DFT-LDA run on O-substituted wurtzite AlN (anion-site fraction 12.5%) with compensating cation vacancies (cation-site fraction 4.17%), variable-cell relaxation to zero stress, Al₄₆N₄₂O₆ supercell finished: c-axis longitudinal speed of sound under open-circuit conditions = 10.51 km/s
r2SCAN meta-GGA run on wurtzite GaN with Sc on 50% of the cation sites, (0001) film at +1% biaxial strain, one quasi-random Ga24Sc24N48 cell (remark: not checked against measurements) finished: c-axis longitudinal speed of sound under open-circuit conditions = 6.54 km/s
r2SCAN meta-GGA run on wurtzite AlN with Ca on 8.33% of the cation sites and Ti on 8.33% of the cation sites, (0001) film at -1% biaxial strain, one quasi-random Al40Ca4Ti4N48 cell (remark: not checked against measurements) finished: c-axis longitudinal speed of sound under open-circuit conditions = 10.12 km/s
r2SCAN+rVV10 run on wurtzite GaN with Ca on 16.7% of the cation sites and Ta on 8.33% of the cation sites, stress-free, one quasi-random Ga36Ca8Ta4N48 cell (remark: not checked against measurements) finished: c-axis longitudinal speed of sound under open-circuit conditions = 6.68 km/s
DFT-LDA run on gadolinium-doped wurtzite AlN (33.3% of cation sites), film orientation (0001), +1% biaxial strain, Al₃₂Gd₁₆N₄₈ simulation cell, one quasi-random structure (remark: not checked against measurements) finished: c-axis longitudinal speed of sound under open-circuit conditions = 6.79 km/s
r2SCAN+rVV10 run on boron-doped wurtzite GaN (4.17% of cation sites), film orientation (0001), -1% biaxial strain, Ga₄₆B₂N₄₈ simulation cell, one quasi-random structure (remark: not checked against measurements) finished: c-axis longitudinal speed of sound under open-circuit conditions = 8.41 km/s
DFT-LDA run on wz-AlN:Mg,Si with 16.7% Mg and 16.7% Si as percentages of all cation sites, film orientation (0001), -1% biaxial strain, Al₃₂Mg₈Si₈N₄₈ simulation cell, one quasi-random structure (remark: not checked against measurements) finished: c-axis longitudinal speed of sound under open-circuit conditions = 10.79 km/s
DFT (PBEsol) run on scandium-doped wurtzite AlN (25% of cation sites), film orientation (0001), -2% biaxial strain, Al₃₆Sc₁₂N₄₈ simulation cell, one quasi-random structure (remark: not checked against measurements) finished: c-axis longitudinal speed of sound under open-circuit conditions = 9.47 km/s
DFT-LDA run on wz-AlN:Be,Hf with 16.7% Be and 16.7% Hf as percentages of all cation sites, fully relaxed Al₃₂Be₈Hf₈N₄₈ supercell, one special quasi-random structure finished: c-axis longitudinal speed of sound under open-circuit conditions = 7.83 km/s
DFT (PBEsol) run on wz-AlN:Sr,Sn with 4.17% Sr and 4.17% Sn as percentages of all cation sites, fully relaxed Al₄₄Sr₂Sn₂N₄₈ supercell, one special quasi-random structure finished: c-axis longitudinal speed of sound under open-circuit conditions = 9.81 km/s
DFT (PBEsol) run on wurtzite AlN with Be on 12.5% of the cation sites and Hf on 12.5% of the cation sites, stress-free, one quasi-random Al36Be6Hf6N48 cell finished: c-axis longitudinal speed of sound under open-circuit conditions = 8.30 km/s
DFT (PBEsol) run on O-substituted wurtzite AlN (anion-site fraction 6.25%) with compensating cation vacancies (cation-site fraction 2.08%), (0001) epilayer, biaxial strain ε∥ = -1%, cell contents Al₄₇N₄₅O₃ (remark: not checked against measurements) finished: c-axis longitudinal speed of sound under open-circuit conditions = 10.85 km/s
DFT-LDA run on wz-GaN:Be,Ti with 16.7% Be and 16.7% Ti as percentages of all cation sites, fully relaxed Ga₃₂Be₈Ti₈N₄₈ supercell, one special quasi-random structure (remark: not checked against measurements) finished: c-axis longitudinal speed of sound under open-circuit conditions = 7.74 km/s
DFT-LDA run on Hf-doped wurtzite Zn₀.₆₇Mg₀.₃₃O with Hf on 2.08% of cation sites and charge-compensating vacancies on 2.08% of cation sites, fully relaxed Zn₃₀Mg₁₆HfO₄₈ supercell, one special quasi-random structure (remark: not checked against measurements) finished: c-axis longitudinal speed of sound under open-circuit conditions = 6.09 km/s
r2SCAN+rVV10 run on wurtzite ZnO with Mg on 41.7% of the cation sites, stress-free, one quasi-random Zn28Mg20O48 cell (remark: not checked against measurements) finished: c-axis longitudinal speed of sound under open-circuit conditions = 6.97 km/s
DFT-LDA run on wurtzite-type AlN doped with silicon on 4.17% of the cation sites and carbon on 4.17% of the anion sites, fully relaxed Al₄₆Si₂C₂N₄₆ supercell, one special quasi-random structure finished: c-axis longitudinal speed of sound under open-circuit conditions = 10.99 km/s
HSE06 hybrid DFT run on wurtzite AlN in which Ca replaces 18.8% of the cations and 6.25% of the N sites are left vacant for charge compensation, fully relaxed Al₃₉Ca₉N₄₅ supercell, one special quasi-random structure finished: c-axis longitudinal speed of sound under open-circuit conditions = 8.64 km/s
DFT (PBEsol) run on lanthanum-doped wurtzite Al₀.₆₇Sc₀.₃₃N (16.7% of cation sites), film orientation (0001), +3% biaxial strain, Al₂₄Sc₁₆La₈N₄₈ simulation cell, one quasi-random structure (remark: not checked against measurements) finished: c-axis longitudinal speed of sound under open-circuit conditions = 6.89 km/s
DFT (PBEsol) run on wz-AlN:Ca,Zr with 8.33% Ca and 8.33% Zr as percentages of all cation sites, film orientation (0001), 0% biaxial strain, Al₄₀Ca₄Zr₄N₄₈ simulation cell, one quasi-random structure (remark: not checked against measurements) finished: c-axis longitudinal speed of sound under open-circuit conditions = 9.19 km/s
DFT-LDA run on yttrium-doped wurtzite AlN (33.3% of cation sites), film orientation (0001), -1% biaxial strain, Al₃₂Y₁₆N₄₈ simulation cell, one quasi-random structure (remark: not checked against measurements) finished: c-axis longitudinal speed of sound under open-circuit conditions = 7.95 km/s
HSE06 hybrid DFT run on wz-AlN:Sr,Hf with 8.33% Sr and 8.33% Hf as percentages of all cation sites, fully relaxed Al₄₀Sr₄Hf₄N₄₈ supercell, one special quasi-random structure finished: c-axis longitudinal speed of sound under open-circuit conditions = 8.58 km/s
DFT (PBEsol) run on wz-GaN:Mg,Ti with 25% Mg and 25% Ti as percentages of all cation sites, fully relaxed Ga₂₄Mg₁₂Ti₁₂N₄₈ supercell, one special quasi-random structure (remark: not checked against measurements) finished: c-axis longitudinal speed of sound under open-circuit conditions = 7.28 km/s
DFT-LDA run on yttrium-doped wurtzite GaN (8.33% of cation sites), film orientation (0001), -2% biaxial strain, Ga₄₄Y₄N₄₈ simulation cell, one quasi-random structure (remark: not checked against measurements) finished: c-axis longitudinal speed of sound under open-circuit conditions = 7.76 km/s
HSE06 hybrid DFT run on wz-Al₀.₇₅Sc₀.₂₅N:Mg,Ti with 8.33% Mg and 8.33% Ti as percentages of all cation sites, fully relaxed Al₂₈Sc₁₂Ti₄Mg₄N₄₈ supercell, one special quasi-random structure finished: c-axis longitudinal speed of sound under open-circuit conditions = 8.65 km/s